According to DFT (r2SCAN), ordered Ba0.5Sr0.5MgTaN3 in No. 13 has a formation enthalpy of -1.33 eV atom⁻¹.
According to r²SCAN+rVV10, BeRbCsSiTe4 in No. 5 has a formation enthalpy of -0.72 eV atom⁻¹.
At the optB86b-vdW level, Pt14Te25 in No. 143 shows a mass density of 10.30 g cm⁻³, a decomposition energy ΔEd (compound minus competing phases) of 23 meV/atom and a N(EF) of 0.35 per eV per atom.
At the r²SCAN+rVV10 level, Cs2F in No. 115 shows an average volume per atom of 58.9 A^3/atom.